Calculated properties

gas-phase insertion Pt(MeCp)(CH3)3 + GeH2 → Pt(GeH2CH3)(MeCp)(CH3)2 by ωB97M-V//ωB97X-D3(BJ) (remark: this method missed its lab check on activation energies; part of the path wasn't followed, so the barrier may be higher) => ΔH‡(298 K) relative to separated reactants on the singlet surface -3.7 kJ mol⁻¹